Simulation summary

- Au2 P1 Pb1 Sb1 (space group Amm2, orthorhombic), +2.4% uniaxial strain along [010]: PBE N(E) within ~0.2 eV of EF 0.349 states/eV per atom
- Bi1 S4 Sb1 (space group P-6m2, hexagonal): PBEsol N(E) within ~0.2 eV of EF 0.623 states/eV per atom
- Al1 As1 B2 P2 (space group P3m1, trigonal), +2% biaxial strain in the (10-10) plane: r2SCAN N(E) within ~0.2 eV of EF 0.109 states/eV per atom, E_strained − E_unstrained 10.42 meV/atom, direction-averaged in-plane stress σip (positive for tension) 5.360 GPa
- Bi1 Zr3 (space group P6_3/mmc, hexagonal): r2SCAN N(E) within ~0.2 eV of EF 1.190 states/eV per atom
- C1 Ge1 Sn2 (space group P-4m2, tetragonal): PBEsol N(E) within ~0.2 eV of EF 0.109 states/eV per atom
- hexagonal vanadium diboride: SCAN N(E) within ~0.2 eV of EF 0.386 states/eV per atom, mean Fermi velocity ⟨vF⟩ 5.099 10⁵ m/s
- L10 AuCu: WC N(E) within ~0.2 eV of EF 0.307 states/eV per atom, mean Fermi velocity ⟨vF⟩ 10.66 10⁵ m/s
- Co6 Nb1 Ta1 (space group P4/mmm, tetragonal): LDA N(E) within ~0.2 eV of EF 0.988 states/eV per atom
- Bi2 Ga1 Sb1 Te6 (space group Cm, monoclinic): LDA (remark: doubtful) N(E) within ~0.2 eV of EF 0.161 states/eV per atom
- Ba1 Ca1 I1 N1 (space group Pmm2, orthorhombic), at 4 GPa: PBEsol N(E) within ~0.2 eV of EF 0.090 states/eV per atom
- Nb1 O6 Sc2 Sr1 (space group R32, rhombohedral): revPBE N(E) within ~0.2 eV of EF 0.487 states/eV per atom
- elemental manganese (space group Im-3m, cubic): WC N(E) within ~0.2 eV of EF 2.065 states/eV per atom, mean Fermi velocity ⟨vF⟩ 3.270 10⁵ m/s
- D022 titanium trialuminide: PBEsol N(E) within ~0.2 eV of EF 0.433 states/eV per atom, mean Fermi velocity ⟨vF⟩ 4.629 10⁵ m/s
- Cu3 Ni3 Sn2 (space group Pmm2, orthorhombic): PBE N(E) within ~0.2 eV of EF 0.541 states/eV per atom
- Ag2GaAl3 (space group Pmmm), at 3 GPa: WC N(E) within ~0.2 eV of EF 0.385 states/eV per atom
- Cr1 Mo1 N2 (space group Pmm2, orthorhombic): r²SCAN+rVV10 N(E) within ~0.2 eV of EF 0.611 states/eV per atom
- rock-salt AgF (space group Fm-3m): PBE (remark: doubtful) N(E) within ~0.2 eV of EF 0.145 states/eV per atom
- Sc4Se3S (space group Pm-3m): WC (remark: doubtful) N(E) within ~0.2 eV of EF 0.560 states/eV per atom
- Ba1 Bi1 Hg1 (space group P-6m2, hexagonal): PBEsol N(E) within ~0.2 eV of EF 0.893 states/eV per atom, mean Fermi velocity ⟨vF⟩ 3.657 10⁵ m/s
- Br1 N1 Nb1 (space group Pmn2_1, orthorhombic), +0.5% uniaxial strain along [100]: LDA N(E) within ~0.2 eV of EF 0.461 states/eV per atom
- Al2Cu (space group Immm): LAK N(E) within ~0.2 eV of EF 0.344 states/eV per atom
- Mo1 Re1 S4 (space group Pm, monoclinic), -1% uniaxial strain along [100]: r²SCAN+D3(BJ) N(E) within ~0.2 eV of EF 0.499 states/eV per atom, E_strained − E_unstrained 0.843 meV/atom, uniaxial normal stress (compression negative) -1.465 GPa
- Se4 Sn1 Zr1 (space group P2/m, monoclinic), on the lattice of ZrPtSe4: LDA N(E) within ~0.2 eV of EF 0.162 states/eV per atom
- Hg2 S1 Te1 (space group P4/mmm, tetragonal), at 1 GPa: PBEsol N(E) within ~0.2 eV of EF 0.449 states/eV per atom, mean Fermi velocity ⟨vF⟩ 7.188 10⁵ m/s
- Co1 Pt2 Rh1 (space group C2/m, monoclinic): PBE N(E) within ~0.2 eV of EF 1.394 states/eV per atom, mean Fermi velocity ⟨vF⟩ 3.040 10⁵ m/s, electron spin polarization in an energy window around EF -16.17 %, maximum local spin moment 1.957 μB
- Ga1 Ni2 (space group P6_3/mmc, hexagonal): LDA (remark: doubtful) N(E) within ~0.2 eV of EF 0.454 states/eV per atom
- Mg1 Pt1 (space group P2_13, cubic): TPSS N(E) within ~0.2 eV of EF 0.405 states/eV per atom
- hcp Re (space group P63/mmc), at 5 GPa: r2SCAN N(E) within ~0.2 eV of EF 0.790 states/eV per atom, mean Fermi velocity ⟨vF⟩ 5.809 10⁵ m/s, melting temperature Tm 3083 K; vs lab value: Re (ε, P63/mmc) at ambient pressure: melting point 3453 K
- C3 Ta2 Zr1 (space group I4/mmm, tetragonal), on the lattice of Hf2ZrC3: rSCAN N(E) within ~0.2 eV of EF 0.303 states/eV per atom
- Al1 Cu4 Si1 (space group P-6m2, hexagonal): LDA N(E) within ~0.2 eV of EF 0.274 states/eV per atom
- Cd3 S1 Te2 (space group P-3m1, trigonal): WC N(E) within ~0.2 eV of EF 0.290 states/eV per atom
- HfPd2 (space group I4/mmm), +2.4% biaxial strain in the (001) plane, other dimensions held: PBE N(E) within ~0.2 eV of EF 0.606 states/eV per atom, mean Fermi velocity ⟨vF⟩ 4.203 10⁵ m/s, E_strained − E_unstrained 19.19 meV/atom, direction-averaged in-plane stress σip (positive for tension) 7.628 GPa